ScNiCu (Cmcm); HSEsol; calculated band gap: 0.0 eV
ordered Ba0.5Sr0.5Te (R3m); HSE06; unit-cell parameter a: 4.756 angstrom; lattice parameter c: 24.87 angstrom; theoretical density: 4.911 g/cm3; average nearest-neighbor distance: 3.396 angstrom; minimum interatomic distance: 3.354 angstrom
CoNi5Cu4 (P4/mmm), Zn substituting for Cu (site 2 of 2), 12.5% Zn; r2SCAN; average DOS within approximately ±0.4 eV of the Fermi level: 0.974 states/eV per atom; spin polarization near the Fermi level: -43.66 %; net spin magnetic moment per cell: 7.789 μB; largest single-site spin moment (m_max): 2.049 μB
LaSe2 (001) surface (P21/c), 4.2 Å thick; LDA; EA: 4.0 eV
Y2SnN (P63/mmc), (11-20) surface, 8.7 Å film; vdW-DF3-opt2; work function Φ: 3.2 eV
Mg4PdAg2Sn (R-3m), neutral magnesium vacancy (14-fold site), cell size N_atoms = 32; r2SCAN; average outward displacement of the defect's nearest neighbors: -0.201 angstrom; largest host-atom relaxation distance: 2.531 angstrom
TiMo8 (I4/mmm); GAM; average DOS within approximately ±0.4 eV of the Fermi level: 0.537 states/eV per atom
Y3O4Cl (Cmcm), neutral chlorine vacancy, 32 atoms per supercell, pure elements as reference; r2SCAN+rVV10; formation energy: 5.0 eV